With HSE06-D3(BJ)//r2SCAN+rVV10, we obtain for the reaction O-La(iPrCp)2* + O3 → O-La(iPrCp)(iPrCpO3)* (oxidant's insertion; following O-H* + La(iPrCp)3 → O-La(iPrCp)2* + iPrCpH; the grafted La is bonded to two O and two OH of the surface) on α-cristobalite SiO2(101) with 4.9 Q3 silanols (single Si-OH) per nm² (1.63 nm² supercell) (remark: not checked against measurements; an electron probably moves on adsorption; the reference surface relaxed to a lower form; the surface has already gained unpaired spins) an adsorption energy before reaction (negative if bound) of -0.64 eV.
Calculations on the band of the antisymmetric Hf-O stretch of O bonded to three Hf (mixed with the antisymmetric Hf-O stretch of O bonded to two Hf; skeletal bend at Hf bonded to seven O; one mode per cell) at the reacting site after the step O-H* + O-Hf(OH)3* → (O)2Hf(OH)2* + H2O (earlier: HfCl4 binds at O-H and loses Cl as HCl, then H2O replaces the grafted group's Cl with OH, releasing HCl (three times)) on hydroxylated m-HfO2(-111) (2.3 terminal OH and 2.3 μ-OH per nm²) (1.3 nm² surface cell) with DFT (PBEsol) (remark: the product may have lower forms) yield a mean length of the stretching bonds of 1.973 Å.